DFT results

Compound  System  Functional  Remark  Result
bare monoclinic-phase HfO2 (001) substrate  surface O atom (bonded to Hf, and to W of the adsorbate; 1.1 Å above the adsorbate-free surface's top heavy atom) beside intact adsorbed WF6, coverage 0.95 per nm²  HSE06 ΔSCF on r²SCAN+rVV10 geometries  its lab check passed, but had no case like this; the surface is metastable, as it has a lower form; at best metastable, as a reacted form is lower; a bond of the surface opens; less sure, as electrons probably drifted into a level that the hole pulls down  core-level O 1s binding energy (from the vacuum level of the adsorbate-free surface, calibrated to one measured line) 538.12 eV; core-level O 1s binding-energy shift (relative to the substrate's own line) 2.08 eV
trimethylsilylated amorphous SiO2 (2.1 OSi(CH3)3 nm⁻², 2.1 OH nm⁻²)  etch step (*O)3Si(OH) + HF(g) + HF(g) → (*O)2SiF(OH) + *OH + HF(g) (HF breaking the Si-O back bond, with a second HF as the proton's relay), at the Si that starts bonded to O at 1.60, O at 1.61, O at 1.62 and O at 1.65 Å, whose 1.60 Å bond breaks, 1.45 nm² cell  r²SCAN+rVV10  one patch of a glass that a learned potential made; one site of one small amorphous model  length of the new Si-F bond in the product 1.59 Å; length of the new O-H bond in the product 0.96 Å